formula; space group; case; theory; remark; result
single gas-phase pair of neutral S and Fe atoms; -; lowest-lying state found, measured from the free-atom dissociation limit; scalar-relativistic ωB97M-V; not checked against measurements; "pair interaction energy at an interatomic distance of 1.1 Å 35.72 eV; pair interaction energy at an interatomic distance of 1.2 Å 21.95 eV; pair interaction energy at an interatomic distance of 1.3 Å 12.87 eV; pair interaction energy at an interatomic distance of 1.4 Å 6.832 eV; pair interaction energy at an interatomic distance of 1.5 Å 2.895 eV; pair interaction energy at an interatomic distance of 1.6 Å -0.064 eV"
disilicon dinitride oxide; -; recoiling O atom, sinoite phase, lattice parameters c < b < a, knock-on atom bound to 2 Si, supercell of 200 atoms at 0 K, launched with 13.1 eV in the [0.31 -1 -0.4] direction, 80° from head-on toward a bonded neighbour, N atom 4.1 Å ahead and 0.8 Å off the launch line, single run; PBEsol on r²SCAN geometries; not checked against measurements; stored energy E_stored of the displacement damage after structural relaxation 6.77 eV
zinc-blende SiGe; F-43m; Hf on Si's site, an ordered alloy, in its lowest form at each charge; hybrid DFT (HSE06); not checked against measurements; "V_rel (q = 0) 15.7 Å3; rate of change of formation energy with (001) in-plane biaxial tensile strain at charge 0 -108 meV/%; strain derivative of the defect formation energy under uniaxial tension along [110], charge state 0 -52 meV/%"
amorphous InZnO_x (In/Zn = 1/3); -; "O atom (bonded to 3 In and 1 Zn; 3.25 Å from the defect) at an O vacancy (charge 0; the missing O was bonded to 2 In and 2 Zn; nearest metals In at 1.7 Å, Zn at 2.3 Å, In at 2.5 Å, Zn at 2.6 Å and Zn at 3.1 Å)"; DFT (r2SCAN); "not checked against measurements; a learned potential made the glass; it may ionize in a larger cell; includes a lasting rearrangement of the glass; with the core hole its sign may differ"; "O 1s binding energy shift in the initial-state approximation, relative to the O mean in the pristine film -0.27 eV; O 1s binding energy shift without final-state effects, relative to the same atom in the absence of the defect -0.13 eV"
the reaction CHCHC* → CHC* + CH* on Ru(0001); -; -; harmonic transition-state theory on RPBE//rev-vdW-DF2; -; "log10 k_fwd (s⁻¹) at 200 °C 4.1; log10 k_fwd (s⁻¹) at 300 °C 5.8; log10 k_fwd (s⁻¹) at 400 °C 6.9; lg(k_rev/s⁻¹) at 300 °C, site-normalised, unit coverages 2.5"
amorphous InZnO_x (In/Zn = 5/1); -; "O atom (bonded to 3 In; 1.34 Å from the defect) at interstitial H (charge -1; as a hydroxyl; nearest metals In at 2.7 Å, In at 2.8 Å, In at 2.8 Å, In at 2.8 Å and In at 2.9 Å)"; DFT (r2SCAN); "such values missed their lab check; a learned potential made the glass; metals trap two of the electrons, and in HSE06 such forms are almost never as stable as charge +1; includes a lasting rearrangement of the glass; the sign means little, as η is near 1"; "¹⁷O quadrupolar coupling constant C_Q 1.31 MHz; quadrupolar asymmetry 0.96"
oxygen vacancy (V_O) close to the interface between amorphous HfO2 and amorphous In3GaZn2O8; -; in the amorphous HfO2, 0.8 Å away from interface 1; HISS; "one site in one model; one charge is only metastable; the defect moves or rebonds away from this site; a lower structure may be missing; the same calculation in HSE06 missed its lab check"; thermodynamic charge-state transition energy (+2/0) measured from the valence band top of amorphous In3GaZn2O8 4.49 eV
rock-salt TiC; Fm-3m; Hf on Ti's site; DFT (r2SCAN); not checked against measurements; "defect relaxation volume 5.1 Å3; dE_f/dε for biaxial strain in the (001) plane, tension positive -128 meV/%; slope of defect formation energy vs. axial tensile strain, uniaxial stress in the [100] direction -51 meV/%"
first intermediate along the reaction coordinate for breaking the Si-N bond of Si(NH2)2(OH)-NHSiH3 (a cluster representing silicon nitride) with NH2O⁻ in aqueous medium; -; "3 further explicit waters, etchant at 1 mol/L, associative path; at this point: adduct"; B3LYP-D4/C-PCM; -; Si(central)–N(leaving) bond length 1.751 Å
antipolar orthorhombic (Pbca) ZrO2 with La on 6.25% of the cation sites, compensating vacancies on 1.56% of the O sites and uncompensated vacancies on 1.56% of the O sites; -; stress-free, one quasi-random Zr30La2O62 cell; DFT (r2SCAN); not checked against measurements; "shortest pseudocubic lattice parameter 5.067 Å; intermediate axis length of the pseudocubic unit cell 5.138 Å; largest of the three pseudocubic cell lengths 5.295 Å"
amorphous InGaZnO4 with a low mass density of 5.24 g cm⁻³; -; O atom (bonded to 2 In and 1 Ga at 1.85 to 2.15 Å), quenched sample no. 5, free of defects; r²SCAN with semicore states; "such values missed their lab check; a learned potential made the glass"; ¹⁷O quadrupolar coupling constant C_Q 3.39 MHz
cobalt aluminide; Pm-3m; under uniaxial tension along [111], all other stress components relaxed; DFT (r2SCAN); run without spin, though a magnetic state lies lower at the highest stress; "E_strain at tensile strain ε = 1% 1.2 meV/atom; E_strain at tensile strain ε = 2.5% 7.7 meV/atom; E_strain at tensile strain ε = 5% 28.7 meV/atom; E_strain at tensile strain ε = 7.5% 60.0 meV/atom; E_strain at tensile strain ε = 10% 99.1 meV/atom; E_strain at tensile strain ε = 12.5% 143.8 meV/atom"
Si dangling bond back-bonded to three Si atoms near the Al2O3/Si(001) interface; -; 0.9 Å into the Si from interface 1, the upper (001) face of Si against Al2O3, total charge 0, reaction: Si-H + H′2 → Si-H′ + HH′; RPBE; "one path at one site in one model; more than one step, with one saddle converged; the same calculation in HSE06 missed its lab check"; "barrier for the forward reaction 1.53 eV; reverse energy barrier 1.53 eV"
gaseous Ni(iPrCp)2; -; -; PBE0-D3(BJ); -; "shortest Ni-C distance, centre to ligand 2.171 Å; r_max(Ni–C), central atom to ligand 2.187 Å; IAO atomic charge at the Ni center 1.16 e; QTAIM charge on the central Ni 0.84 e"
the gas-phase dissociative electron attachment e⁻ + La(SiH3)Cl2 → LaCl2 + SiH3⁻; -; -; CCSD(T)//ωB97X-D3(BJ); not checked against measurements; thermochemical reaction threshold ΔE(0 K) 0.99 eV
amorphous InGaZnO_x (In/Ga/Zn molar ratio 1/3/2); -; "Ga atom (neighbours O at 1.82, 1.82 and 1.83 Å; H at 1.69 Å; nearest metal Zn at 2.97 Å; 1.69 Å from the defect) at an O vacancy holding one H (charge +1; as H on metal; the missing O was bonded to 2 In, 1 Ga and 1 Zn; nearest metals Ga at 1.7 Å, In at 2.1 Å, In at 2.6 Å, Zn at 2.6 Å and Ga at 3.7 Å)"; LAK on r²SCAN geometries; "such values missed their lab check; a learned potential made the glass"; "nuclear quadrupole coupling constant C_Q of ⁷¹Ga 17.7 MHz; quadrupolar asymmetry 0.28"
gas-phase reaction InH2(SiH3) → InH(SiH3) + H; -; -; CCSD(T)//PBE0-D3(BJ); not checked against measurements; bond dissociation enthalpy, ΔH_298 294.0 kJ/mol
gaseous HfCl2(NH3); -; name: amminedichlorohafnium; ωB97X-D3(BJ); -; "Hirshfeld atomic charge of Hf 0.28 e; algebraically smallest Hirshfeld charge of an individual chlorine atom -0.27 e; most positive Hirshfeld charge on a single Cl atom -0.24 e; net Hirshfeld charge on coordinated NH₃ 0.23 e"
OH-terminated amorphous Ta2O5 (4.7 OH nm⁻²); -; bis(ethylcyclopentadienyl)ruthenium adsorbed, 1.27 nm² of surface per supercell; rev-vdW-DF2//r²SCAN+rVV10; "not checked against measurements; one patch of a glass that a learned potential made; the slab has a lower form"; adsorption energy of the intact molecule, negative when bound -1.19 eV
HfCl4 on an unpassivated rutile TiO2(110) surface; -; coverage 0.87 per nm², reacted: split into HfCl3 (on O and Ti) and Cl (on Ti), 1 Hf-Cl bond opened; r²SCAN+rVV10; "not checked against measurements; depends on the slab's thickness; other products may be lower"; reactive adsorption energy relative to the gas-phase molecule (negative = exothermic) -3.15 eV
bixbyite indium oxide; Ia-3; hydrogen–nitrogen complex (H_i–N_O), charge +1, spin 1/2, about C1 symmetry, nucleus: H with 1 O at 0.98 Å, part of the defect, 3.83 Å from the atom with the most spin; r²SCAN on HSE06 geometries; this charge is never the stable one; "isotropic component of the ¹H hyperfine tensor -0.66 MHz; ¹H dipolar hyperfine coupling T (A∥ = a_iso + 2T) 1.06 MHz; integrated spin magnetization in the atom's Voronoi volume 0.000 electrons"
amorphous InGaZnO_x (In/Ga/Zn molar ratio 2/1/2); -; "In atom (with a share of the trapped electrons; neighbours O at 2.12, 2.17, 2.20 and 2.25 Å; nearest metal In at 2.87 Å; 2.12 Å from the defect) at an O vacancy holding one H (charge -1; as H on metal; the missing O was bonded to 3 In; nearest metals In at 2.1 Å, In at 2.1 Å, In at 2.2 Å, Ga at 3.3 Å and In at 3.3 Å)"; DFT (r2SCAN); "not checked against measurements; a learned potential made the glass; metals trap two of the electrons, and in HSE06 such forms are almost never as stable as charge +1; without the cell's charged background, about 0.2 eV higher per unit of positive charge; with the core hole its sign may differ"; "In 1s binding energy shift in the initial-state approximation, relative to the In mean in the pristine film 0.30 eV; In 1s binding energy shift without final-state effects, relative to the same atom in the absence of the defect 0.26 eV"
Mo(110), with half a layer of O in threefold hollows (2×1); -; reaction N2H4 → NHNH2* + H* (dissociative adsorption), 1.12 nm² cell; r²SCAN+rVV10; -; "zero-point energy correction to the activation energy from the adsorbed state -0.16 eV; ZPE(TS) − ZPE(separated reactants) -0.06 eV; zero-point energy correction to the adsorption energy before reaction 0.10 eV; ZPE correction to the reaction energy, separated reactants → product 0.06 eV"
AlMe3 adsorbed on AlN(0001), with OH on three in four of the top Al atoms and H2O on the rest; -; not dissociated, surface concentration 1.00E14 cm-2; r²SCAN+rVV10; "the slab has an unscreened polarization field; the surface is metastable, as it has a lower form"; "surface distortion energy 0.50 eV; E(adsorbate in adsorbed geometry) − E(relaxed free adsorbate) 0.69 eV; ΔE_int of the deformed adsorbate and slab -2.58 eV; ΔE_c,nl on adsorption (nonlocal dispersion term) -0.35 eV"
first transition state in the aqueous cleavage of the Ge-O bond of Ge(OH)2F-OSiH3 (a cluster model of SiGe's oxide) by H2O2 (keeping its O-O bond); -; "3 further explicit waters, etchant at 1 mol/L, associative path; at this point: Ge-O forms and H transfer"; B3LYP-D4/C-PCM; -; "Ge(central)–O(leaving) bond length 1.794 Å; imaginary frequency magnitude 471 cm⁻¹; interatomic distance r(Ge-O) for the developing bond 2.052 Å; angle between the forming bond and the leaving-group bond 85 deg"
polar orthorhombic (Pca21) HfO2 with Mn on 6.25% of the cation sites and compensating vacancies on 3.12% of the O sites; -; stress-free, one quasi-random Hf30Mn2O62 cell; DFT-PBEsol; not checked against measurements; direction-averaged optical permittivity 5.15
amorphous Si3N4 with 4.3 NH2 and 4.3 NH per nm²; -; reaction NH2* + PhSH → SPh* + NH3 (PhSH = benzenethiol), 1.16 nm² cell, gas at 10 Pa; transition-state theory on r²SCAN+rVV10; "this method missed its lab check on sticking probabilities; a lower path may exist; its edge-sharing tetrahedra may be unusually reactive; one patch of a glass that a learned potential made; the slab has a lower form"; "log10 of the net rate per site in s⁻¹ at 150 °C, ignoring competing reactions -4.9; log10 of the net rate per site in s⁻¹ at 250 °C, ignoring competing reactions -4.2; log10 of the net rate per site in s⁻¹ at 350 °C, ignoring competing reactions -3.7; log10 of the net rate per site in s⁻¹ at 450 °C, ignoring competing reactions -3.3"
product adduct of the vapor-phase abstraction step AlH(CH3)2 + NH2 → Al(CH3)2 + NH3; -; doublet state; ωB97M-V//ωB97X-D3(BJ); not checked against measurements; enthalpy change from the free reactants at 298 K -165.2 kJ/mol
gas-phase protonolysis TS for WO2Cl2 + N2H4 → WO2(NH2NH)Cl + HCl; -; reaction path with spin multiplicity 1; ωB97X-D3(BJ); -; "length of the W-Cl bond being cleaved 2.98 Å; Mayer bond index of the breaking W···Cl bond 0.24; length of the H-N bond being cleaved 1.43 Å; Mayer bond index of the breaking H···N bond 0.26; W···N separation in the nascent bond 2.06 Å; Mayer bond order of the forming W-N bond 1.08"
β-gallium oxide; -; cobalt-for-gallium substitution, charge -1, spin 3/2, on the Ga site with 6 O at a mean 2.00 Å, about Cs symmetry, nucleus: Ga with 4 O at 1.84 Å, 3.26 Å from the atom with the most spin; PBEsol on HSE06 geometries; the isotropic part lacks core polarization; "⁶⁹Ga isotropic hyperfine coupling 1.17 MHz; axial hyperfine coupling constant b of ⁶⁹Ga (with A∥ = a + 2b) 0.50 MHz"
bare rutile SnO2(110); -; ordered monolayer of the thiol C4H10S (R-SH → RS* + H*, R = butyl, H* on a surface anion), 4.66 molecules per nm², 2 per cell; BEEF-vdW on rev-vdW-DF2 geometries; "this kind of calculation missed its lab check; sensitive to the slab's thickness; such changes were mostly too negative; the slab's gap closes, so charge may pass between its sides"; work function change upon coating (vacuum level shift, no band bending) -2.37 eV
amorphous GaZnO_x (Ga/Zn = 1/5); -; "Ga atom (neighbours O at 1.79, 1.83 and 1.93 Å; nearest metal Zn at 2.82 Å; 1.78 Å from the defect) with the most spin in its sphere at an O vacancy (charge +1; the missing O was bonded to 1 Ga and 2 Zn; nearest metals Ga at 1.8 Å, Zn at 1.8 Å, Zn at 1.8 Å, Zn at 3.1 Å and Zn at 3.4 Å)"; HSE06 on r²SCAN geometries; "not checked against measurements; a learned potential made the glass; this method's Ga and In couplings were 30 to 70% too small in two measured radicals; the isotropic part lacks core polarization; this form is never the stable one in HSE06"; "Fermi contact term of the ⁶⁹Ga nucleus 1043 MHz; ⁶⁹Ga principal hyperfine coupling (smallest in magnitude) 992 MHz; ⁶⁹Ga hyperfine tensor eigenvalue of second-largest magnitude 996 MHz; ⁶⁹Ga hyperfine coupling A_zz (largest-magnitude principal value) 1140 MHz"